Simulation summary

crystal & symmetry & theory & result \\
\hline
CaLaRhNi & Amm2 & HSE06 hybrid DFT & V/N 22.6 Å³ per atom \\
CdAg2TiS4 & I-4 & r2SCAN meta-GGA & cell length a 5.797 Å; cell parameter along the c axis 11.11 Å; density 4.485 g/cm^3; avg. NN distance rNN 2.381 Å \\
RuRhAl2 & Fm-3m & DFT-LDA & V/N 12.9 Å³ per atom \\
Ni6SiSb & P4/mmm & r2SCAN meta-GGA & cell length a 3.595 Å; cell parameter along the c axis 7.110 Å; density 9.071 g/cm^3; avg. NN distance rNN 2.463 Å \\